At the GGA-PBEsol level, Cd on the Ag site (CdAg) in Pd₅AgP (P4/mmm) (1 in 4) shows a ΔE_sub of -1.11 eV.